Calculated properties

compound & symmetry & system & method & remark & result \\
\hline
CsLiZnO₂ & P3m1, no. 156 & - & MACE-MPA-0 (machine-learned potential) & - & atomic volume 15.3 Å³/atom \\
InGa3AsN3 & Pm & - & PET-OMAD-S (machine-learned potential) & - & bulk modulus B0 121 GPa \\
TaFe2Ni & P4/mmm & at 2.5 GPa & WC & - & N(E) within ~0.2 eV of EF 0.703 states/eV per atom; mean Fermi velocity ⟨vF⟩ 3.316 10⁵ m/s; spin polarization near the Fermi level -59.72 %; maximum atom-resolved spin moment 1.486 μB \\
ordered Cs₁.₅Rb₀.₅CuP & Pm, no. 6 & - & r2SCAN & doubtful & ε(0) 12.5 \\
Sr2NbO4 & I4/mmm & -1% uniaxial strain along [110] & HSEsol & - & calculated band gap 0.00 eV \\
Ga₂CS & I4̄2d, no. 122 & on the lattice of Al2CS & PBEsol & - & ε(0) 12.4 \\
ordered Sn₀.₁₂₅Si₀.₈₇₅ & R3m, no. 160 & -3% biaxial strain in the (0001) plane & GFN1-xTB (tight binding) & - & E_strained − E_unstrained 20.26 meV per atom; average in-plane stress (σxx + σyy)/2 (tensile > 0) -4.701 GPa \\
copper monoxide (CuO) & P4₂/mmc, no. 131 & +2.4% uniaxial strain along [001], other dimensions held & HSE06 & - & N(E) within ~0.2 eV of EF 0.386 states/eV per atom; mean Fermi velocity ⟨vF⟩ 3.890 10⁵ m/s \\
AgScSe₂ & I4̄2d, no. 122 & - & PBEsol & - & electron effective mass m* 0.95 m_e \\
TaW4Mo & P-3m1 & - & MACE-MPA-0 (machine-learned potential) & - & bulk modulus B0 339 GPa \\
ordered Hg₀.₂₅Mg₀.₇₅Se & P4̄3m, no. 215 & - & r2SCAN-L & - & direction-averaged hole mass mh (harmonic mean) 0.437 m_e \\
germanium (Ge) & P4₃2₁2, no. 96 & +2.25% shear strain between [110] and [001] & HSE06 & - & avg. NN distance rNN 2.482 angstrom; shortest bond length from Ge to its first coordination sphere 2.477 angstrom; largest Ge–ligand distance in the first coordination shell 2.522 angstrom \\
Pd₄Au & Immm, no. 71 & +1% biaxial strain in the (010) plane & EAM (force field) & - & atomic volume 15.2 Å³/atom \\
TaSi₂C₃ & P3m1, no. 156 & - & r2SCAN & - & ΔEf -0.10 eV/atom \\
PbBrI & R3̄m, no. 166 & +2% biaxial strain in the (0001) plane & HSE06+D3 & - & out-of-plane strain normal to (0001) -2.236 % \\
ordered CdNSe₁.₅S₁.₅ & P1, no. 1 & - & HISS & - & N(E) within ~0.4 eV of EF 0.138 states/eV per atom \\